compound; space group; system; theory; remark; defect formation energy [eV]
Ga3InP2Sb2; P-4m2; P_Sb[0], pure-element reservoirs, 32-atom supercell; PET-OMat-S (machine-learned potential); -; -0.42
Ni8HfMg3; Cm; Ni_Mg[0] (next to 3 Hf, 1 Mg and 12 Ni), pure-element reservoirs, 36-atom supercell; BEEF-vdW; doubtful: it includes the strain energy of another functional's geometry; 0.30
SnAgSb; F-43m; V_Sb[0], pure-element reservoirs, 24-atom supercell; r²SCAN; -; 0.77
MoWNbTa; F-43m; V_Mo[0], pure-element reservoirs, 32-atom supercell; PBEsol; -; 3.35
MgCd2HgS4; Pm; neutral Hg vacancy, 32-atom cell, from the pure elements; SOGGA; doubtful: it includes the strain energy of another functional's geometry; 3.40
InHg2AgS4; I-42m; O_i[0], pure-element reservoirs, 32-atom supercell; PBEsol; -; -0.30
kononovite (MgNaSO4F); -; V_O[0] (site 1 of 2), pure-element reservoirs, 32-atom supercell; HSE06; doubtful: it includes the strain energy of another functional's geometry; 3.33
ordered Mg2Si0.25Ge0.75; Pm-3m; Ge_i[0], pure-element reservoirs, 24-atom supercell; LDA; doubtful: it includes the strain energy of another functional's geometry; 1.35
Al3Co2Ti3; P-62m; V_Ti[0], pure-element reservoirs, 24-atom supercell; HSE06; doubtful: it includes the strain energy of another functional's geometry; 3.88
La6AsP2Te3; P-1; V_Te[0] (site 1 of 2), pure-element reservoirs, 36-atom supercell; PET-OMAD-S (machine-learned potential); -; 3.04
Ni5YB2; Immm; V_Y[0], pure-element reservoirs, 32-atom supercell; r²SCAN; -; 4.62
Mo3WSe6Te2; P-6m2; V_Se[0] (site 3 of 3), pure-element reservoirs, 36-atom supercell; HSE06; doubtful: it includes the strain energy of another functional's geometry; 3.32
Ti2ZrHf2S10; P-3m1; V_S[0] (site 3 of 5), pure-element reservoirs, 45-atom supercell; r2SCAN+rVV10+SOC; doubtful: it includes the strain energy of another functional's geometry; 4.44
Zr2PdS4; I41/amd; neutral S vacancy, 28-atom cell, from the pure elements; LDA; doubtful: it includes the strain energy of another functional's geometry; 4.23
AlRu6Ti5; Immm; C_i[0], pure-element reservoirs, 24-atom supercell; PBEsol; -; 1.89
Ga2Ir; P-62m; V_Ga[0] (13-fold site), Ga-rich case, periodic cell with 27 atoms; HSE06; doubtful: it includes the strain energy of another functional's geometry; 1.31
Nb2CSe2; P-3m1; Nb_i[0], pure-element reservoirs, 35-atom supercell; PET-OMat-S (machine-learned potential); doubtful: it includes the strain energy of another functional's geometry; 1.22
Mo2AsP; P-6m2; neutral Mo-on-As antisite, 36-atom cell, from the pure elements; LDA; doubtful: it includes the strain energy of another functional's geometry; 3.77
AlGa7N6P2; P3m1; V_P[0] (next to 4 Ga), pure-element reservoirs, 48-atom supercell; optB88-vdW; doubtful: it includes the strain energy of another functional's geometry; -1.32
BaAgGa3; I4mm; neutral Ba vacancy, 25-atom cell, from the pure elements; PBEsol; doubtful; 3.52
Y8CGe3Te4; R-3m; V_Te[0] (site 2 of 2), pure-element reservoirs, 32-atom supercell; HSE06; doubtful: it includes the strain energy of another functional's geometry; 3.84
MgY3Cu8; Cm; neutral Cu vacancy (site 4 of 4), 36-atom cell, from the pure elements; r²SCAN; -; 1.25
Cu3Ba4O6Se; Im-3m; Se_Cu[0], pure-element reservoirs, 28-atom supercell; AM05; doubtful: it includes the strain energy of another functional's geometry; 0.36
Ti2Hf3Sb3; P6_3/mcm; Hf_Ti[0], pure-element reservoirs, 32-atom supercell; r2SCAN+SOC; doubtful: it includes the strain energy of another functional's geometry; 0.31
MgCa3O4; P4/mmm; Mg_Ca[0] (site 2 of 2), pure-element reservoirs, 32-atom supercell; r²SCAN; -; 0.79
In4GaAl2As7; R3m; neutral Ga-on-In antisite (site 4 of 4), 42-atom cell, from the pure elements; optB86b-vdW; doubtful: it includes the strain energy of another functional's geometry; -0.39
WSSe; Pmma; neutral Se vacancy, 24-atom cell, from the pure elements; rVV10; -; 2.83
Sc2IrCo3; R-3m; neutral Sc vacancy, 24-atom cell, from the pure elements; HSE06; doubtful: it includes the strain energy of another functional's geometry; -8.32
Nb4Zr3N7; Cm; V_Nb[0] (site 1 of 4), pure-element reservoirs, 42-atom supercell; r2SCAN+SOC; doubtful: it includes the strain energy of another functional's geometry; 0.95
BiPt2Se3; R-3m; V_Pt[0] (6-fold site), pure-element reservoirs, 48-atom supercell; LDA; doubtful: it includes the strain energy of another functional's geometry; 1.84
NaLi2Sb; Fm-3m; neutral Sb vacancy, 32-atom cell, from the pure elements; PBEsol; -; 3.70
GaCaSrSi; Amm2; Si_Ga[0], pure-element reservoirs, 28-atom supercell; PBEsol; -; -0.14